First-principles data

r²SCAN predicts that the (0001) facet of Zr$_8$C$_7$Sb$_2$ in P-3m1 has a work function of 5.0 eV.

r²SCAN+rVV10 predicts that the (110) surface of Al4Sb2Te3 in Imm2 has a surface energy of 0.6 J/m2.

r²SCAN+U gives K$_2$Li$_3$MnO$_4$ in P4$_2$/nnm a formation energy of -1.9 eV/atom.

r²SCAN+rVV10 gives Mg5O4(OH)F in P-3m1 a density-of-states mass of the electrons of 0.49 mₑ, a density-of-states mass of the holes of 3.69 mₑ, an electrons' least distance to the next band, among the states near their edge of 0.43 eV, an electron mass in the lightest direction of 0.47 mₑ, a distance from the electrons' edge to the other spin's of 0.00 eV and an electrons' distance to the next band at their edge of 0.43 eV.

r²SCAN predicts that V$_{21}$C$_{20}$H in C2/m has a volume of 9 Å³/atom.

Experimentally, InSe (phase not stated) has an electronic permittivity of 6.2 (in the basal plane). r²SCAN predicts that ε-indium(II) selenide in P-6m2 has an electronic permittivity by r2SCAN of 7.60.

r²SCAN+rVV10 predicts that the (110) surface of CdAl2SiP4 in Pmn21 has a surface energy of 0.9 J/m2.

GGA-PBEsol gives Fe3C-type Pd$_3$Si a net magnetic moment of 0.0 μB/atom.

r²SCAN gives MnFe$_6$Co in P4/mmm a volume of 12 Å³/atom.

HSE predicts that Li23Zr12N23 in P1 has a theoretical band gap with spin-orbit coupling of 1.44 eV.

r²SCAN predicts that Hf$_3$NbSi$_6$As$_2$ in P-1 has a volume of 17 Å³/atom.

r²SCAN predicts that Na8UO6 in R-3 has a density of 4.19 g/cm³, an energy above competing phases of 117 meV/atom and a cohesive energy of 3.95 eV/atom.

HSE gives Dy$_{10}$TiSi$_9$O$_{34}$ in Cm (remark: 4f levels left out) a theoretical band gap with spin-orbit coupling of 4.89 eV.

RPBE gives the (10-10) facet of Hf$_8$Zr$_8$C$_{12}$F$_9$ in P-3m1 (slab: large) an adsorption energy of CO by RPBE of -3.22 eV.

r²SCAN gives La$_6$Nd$_4$Ir$_{23}$ in C2/m a Young's modulus of 175 GPa.

r²SCAN predicts that MgPtO2(OH)2 in C2/m has a density of 6.23 g/cm³, an energy above competing phases of -45 meV/atom and a cohesive energy of 4.38 eV/atom.

band alignment (HSE06, as a correction to r²SCAN+rVV10) predicts that the (010) facet of NaBiTiO$_4$ in Pca2$_1$ has a limiting barrier from CdTe by HSE06 of -0.20 eV, a barrier for holes from CdTe by HSE06 at the most stable face of -0.20 eV and a barrier for electrons from CdTe by HSE06 at the most stable face of 2.49 eV.

r²SCAN gives Fe$_2$Pd$_6$Cu in P-31m a theoretical band gap of 0.0 eV.

r²SCAN gives Ag$_3$TaTe$_3$Se in Pmn2$_1$ a volume of 31 Å³/atom.

r²SCAN+rVV10 gives Ac2C2N in I41/amd a formation energy of -0.6 eV/atom.

r²SCAN predicts that Sc$_2$ZrTi$_2$N$_5$ in R-3m has a theoretical band gap of 0.0 eV.

r²SCAN gives Ti$_4$Mo$_2$CoAl in R-3m a formation energy of -0.3 eV/atom.

revTPSS gives NbZnGa$_2$ in I4/mmm a density of 8.08 g/cm³ and a states at Fermi level of 0.37 per eV per atom.

r²SCAN predicts that BaCu$_2$ThS$_4$ in C2/m has a density of 5.45 g/cm³, an energy above competing phases of 14 meV/atom and a cohesive energy of 5.04 eV/atom.